{"compound": "KAu2As", "space_group": "No. 122", "method": "PET-OMat-S (machine-learned potential)", "atomic volume [Å³/atom]": 34}
{"compound": "Ca2MgH6", "space_group": "P-3m1", "method": "LDA", "remark": "doubtful", "electron effective mass m* [m_0]": 0.43}
{"compound": "YbPdPtPb", "space_group": "No. 123", "system": "m/n superlattice, m = 2, n = 2", "method": "r²SCAN", "length of lattice vector a [angstrom]": 4.325, "average distance from Pb to its 12 nearest neighbors [angstrom]": 3.175}
{"compound": "YLuTa2N4", "space_group": "P-3m1", "system": "1 + 1 superlattice", "method": "LDA", "density of states N(E) averaged over approximately E_F ± 0.4 eV [states/eV per atom]": 0.043}
{"compound": "NpGa2", "space_group": "P6/mmm", "method": "PBEsol", "length of lattice vector a [angstrom]": 4.729, "lattice constant c [angstrom]": 2.770, "calculated density [g/cm³]": 11.65, "average nearest-neighbour interatomic distance [angstrom]": 2.744, "average distance from Ga to its 11 nearest neighbors [angstrom]": 2.918}
{"compound": "Ca2LaGeN", "space_group": "No. 123", "method": "BLYP", "calculated E_gap [eV]": 0.0}
{"compound": "Sr4SeSTe2", "space_group": "No. 25", "method": "LDA", "calculated E_gap [eV]": 1.9}
{"compound": "W4BC", "space_group": "No. 13", "system": "m/n superlattice, m = 1, n = 1", "method": "HSE06", "calculated E_gap [eV]": 0.0}
{"compound": "NpAlGa", "space_group": "P6/mmm", "system": "2 + 2 superlattice", "method": "HSE06", "net spin moment [Bohr magnetons per atom]": 1.4}
{"compound": "MoAl5", "space_group": "No. 182", "method": "BLYP", "density of states N(E) averaged over approximately E_F ± 0.4 eV [states/eV per atom]": 0.214}
{"compound": "Na2Sr2ZnHgBi2", "space_group": "P-4m2", "system": "2 + 2 superlattice", "method": "HSE06", "calculated density [g/cm³]": 6.134, "average nearest-neighbour interatomic distance [angstrom]": 3.409, "length of lattice vector a [angstrom]": 5.568, "lattice constant c [angstrom]": 15.81, "average distance from Hg to its 8 nearest neighbors [angstrom]": 3.421, "average distance from Zn to its 8 nearest neighbors [angstrom]": 3.407}
{"compound": "Mo2IrCo", "space_group": "No. 139", "method": "LDA", "remark": "doubtful: it includes the strain energy of another functional's geometry", "enthalpy of formation [eV/atom]": -0.2}